AgCuCdSiTe4 in I-4, +1% biaxial strain in the (110) plane | HSE06 | calculated energy band gap 1.09 eV
B2CPt2Y in I4/mmm | PBEsol | calculated energy band gap 0.00 eV; vs measured: band gap = 0 eV (LuNi2B2C type, a metal, no gap)
ordered Ti2Mg0.5Cd0.5 in Cmmm | HSEsol | calculated energy band gap 0.00 eV
BeMg3SeTe3 in Cm | DD-PBE0 | calculated energy band gap 3.16 eV
ordered Ca0.25Sr0.75S in P4/mmm, +1.5% biaxial strain in the (100) plane | HSE06 | calculated energy band gap 3.42 eV
AgGaTe2 in R3m | HSE06 | calculated energy band gap 0.00 eV; vs measured: AgGaTe2 (chalcopyrite, I-42d): band gap = 1.32 eV (300 K)
ordered Ta0.5Nb0.5Mo4 in Cmmm, +1% biaxial strain in the (001) plane | LDA | calculated energy band gap 0.00 eV
MgNV3 in Pm-3m | PBEsol+SOC | calculated energy band gap 0.00 eV
InLi5O4 in C2/m | LDA | calculated energy band gap 1.98 eV
I6InK2Tl in R3 | SCAN | calculated energy band gap 1.64 eV
Cs2F6RbRh in R-3, +0.75% shear strain between [11-20] and [0001] | DD-r2SCANH | calculated energy band gap 8.07 eV
chalcopyrite CuGaS2 in I-42d | HSE06 | calculated energy band gap 2.20 eV; vs measured: band gap = 2.38 eV (chalcopyrite, 298 K)